{"compound": "NiGaSn", "space_group": "R-3m", "system": "(01-15) surface, no spin", "method": "r2SCAN meta-GGA", "surface formation energy [J/m2]": 0.91}
{"compound": "SrRuO4", "space_group": "I41/a", "method": "r2SCAN meta-GGA", "heat of formation [eV per atom]": -1.81}